r2SCAN run on PrRuSn (space group Pnma) finished: formation energy from the elements = -0.55 eV per atom
r2SCAN run on CrMnRu2 (space group Amm2) finished: formation energy from the elements = 0.06 eV per atom
r²SCAN+rVV10 run on Y2RhBi (space group P21/m) finished: formation energy from the elements = -0.92 eV per atom
r²SCAN+rVV10 run on In3Te (space group P4/mmm) finished: formation energy from the elements = -0.09 eV per atom
r2SCAN run on Bi2MgTiO6 (space group P1) finished: formation energy from the elements = -2.24 eV per atom
r2SCAN run on Pt2TaGa (space group P4/mmm) finished: formation energy from the elements = -0.60 eV per atom
r2SCAN run on VPt6Ag (space group P4/mmm) finished: formation energy from the elements = -0.30 eV per atom
r2SCAN run on Sc3MgCo (space group P21/m) finished: formation energy from the elements = -0.05 eV per atom
r2SCAN run on AgCuPdO4 (space group Imma) finished: formation energy from the elements = -0.46 eV per atom
r²SCAN+rVV10 run on Cd2P2Se6 (space group C2/m) finished: formation energy from the elements = -0.41 eV per atom
r2SCAN run on HfTiRh (space group P4/nmm) finished: formation energy from the elements = -0.63 eV per atom
r²SCAN+rVV10 run on Tl3USn2S6 (space group C2/m) finished: formation energy from the elements = -0.83 eV per atom